Formula, System, Theory, Remark, Result
amorphous InGaZnO4 surface model (OH coverage = 6.9 nm⁻²), "band of the symmetric Al-C stretch of CH3 bonded to Al (mixed with the rock of CH3 bonded to Al; one mode per cell) at the reacting site before the step O-H* + O-AlMe2* → (O)2AlMe* + CH4 (earlier: AlMe3 monomer binds at O-H and loses Me as CH4), slab model with a cell area of 1.2 nm²", r2SCAN+rVV10, "one small patch, and a learned potential made the glass; noisy force constants", Cartesian spring constant between the bonded atoms along the internuclear axis 11.7 eV/Å²; assigned motion's contribution to the vibrational band 36 %
(101) surface of α-cristobalite SiO2 with 4.9 Q³ silanols/nm², "band of the O-H stretch of OH bonded to Si (one mode per cell) at the reacting site before the step Y-O-H* + HfCl4 → Y-O-HfCl3* + HCl (earlier: YCp3 binds at O-H and loses Cp as CpH, then H2O replaces the grafted group's Cp with OH, releasing CpH (twice)), slab model with a cell area of 1.6 nm²", r2SCAN+rVV10, "one OH had gained or lost an atom beforehand, which the equation doesn't show; noisy force constants", Cartesian spring constant between the bonded atoms along the internuclear axis 49.3 eV/Å²
clean Ir(111), "band of the Ir-C stretch of CH2 bonded to C and Ir (one mode per cell) at the reacting site after the step ZnEt2 → ZnEt* + Et*, slab model with a cell area of 1.0 nm²", r2SCAN+rVV10, noisy force constants; the product may have lower forms, Cartesian spring constant between the bonded atoms along the internuclear axis 6.4 eV/Å²